DFT results

cubic CaO(100)/cubic BaSnO3(100) junction | r2SCAN+rVV10 | work of separation (WoS) 1.21 J m⁻² | shortest interfacial contact distance 2.16 Å | interface dipole -1.40 eV
PtSTe on WSe2 | r2SCAN+rVV10 with HSE06 band edges | conduction band lineup (top layer measured from the bottom layer) -0.240 eV
Mo(110)/LaScO3(010) interface | r2SCAN+rVV10 with HSE06 band edges | n-type barrier height 2.09 eV
Zn0.875Cd0.0625Mg0.0625Se/Hg0.625Zn0.375S on GaAs(001) | HSE06 + SOC | conduction band lineup (second layer measured from the first layer) -1.18 eV | valence band lineup (first layer measured from the second layer) 0.115 eV | theoretical E_g(first layer) 2.28 eV | theoretical E_g(second layer) 1.21 eV
loellingite FeAs2(010)/orthorhombic CsS(011) heterojunction | r2SCAN+rVV10 with HSE06 band edges | valence band lineup (film measured from the substrate) -0.433 eV | conduction band lineup (film measured from the substrate) -1.81 eV
tetragonal NbP(101)/hexagonal YCuO2(10-10) junction | r2SCAN+rVV10 (remark: this method failed a lab check: work of separation) | work of separation (WoS) 1.31 J m⁻²
P21/c Mg3P2O8(011) on P21 HfZrO4(10-2) [ferroelectric hafnia (210)] | r2SCAN+rVV10 with HSE06 band edges | valence band lineup (film measured from the substrate) -1.73 eV | conduction band lineup (film measured from the substrate) -0.210 eV
Fm-3m ZrO2(110) on F-43m CdS(110) | r2SCAN+rVV10 | work of separation (WoS) 0.695 J m⁻² | shortest interfacial contact distance 2.23 Å | interface dipole -1.48 eV